orthorhombic cobalt diphosphide [Pnnm] | r²SCAN | average Bader volume per Co atom: 9.8 Å^3 | average Bader volume per P atom: 14.5 Å^3
MgZn7 [Fm-3m] | r²SCAN | average Bader volume per Mg atom: 5.7 Å^3 | average Bader volume per Zn atom: 16.4 Å^3